First-principles data

LiLa₄CuO₈ (space group Cmmm, No. 65) / GW (G₀W₀@HSE06) / computed bandgap energy: 3.43 eV